According to G0W0+BSE, Ca2HfO4 (No. 139) has a binding energy of the lowest zero-momentum exciton of 0.568 eV and a refractive index at 589 nm including excitonic effects of 1.997.
According to DFT-PBEsol, Sc2Ga4AlInO12 (C2) (+2% uniaxial strain along [100], other dimensions held) has a CBM effective mass of 0.33 m_0.
According to hybrid DFT (HSE06), V3Se (No. 121) (+3% [001] uniaxial strain) has a volume of 13.4 Å³ per atom.
According to r²SCAN+D3(BJ)+SOC, C6H3Br3 (No. 15) has a m_h* (harmonic average over directions) of 1.575 m_0.
According to PET-OMat-S (machine-learned potential), Rb2HgF6 (No. 225) (-0.8% [001] uniaxial strain) has an E(ε) − E(0) of 0.055 meV per atom and a σ (uniaxial, tension positive) of -0.111 GPa.
According to hybrid DFT (HSE06), α-Mg2C3 has a volume of 12.5 Å³ per atom.
According to hybrid DFT (HSE06), BaLuTe2F (No. 123) (remark: doubtful: it includes the strain energy of another functional's geometry) has an E_form of -2.43 eV atom⁻¹.
At the DFT (r2SCAN) level, RbBr (No. 160) (in the RbCl lattice) shows a CBM effective mass of 0.37 m_0.